α'-Sr2SiO4 (Pnma): theory against experiment

Formation energy. Calculations give -3.112 eV/atom with HSE06, -3.29 eV/atom with r2SCAN and -3.353 eV/atom with r2SCAN+rVV10. Measurements give -2270.5 kJ/mol, or -3.3617 eV/atom (formation enthalpy, 298 K).

Density. Calculations give 4.54 g/cm³ with HSE06, 4.56 g/cm³ with r2SCAN and 4.63 g/cm³ with r2SCAN+rVV10. Measurements give 4.506 g/cm³ (orthorhombic) and 4.5 g/cm³ (orthorhombic, 298 K).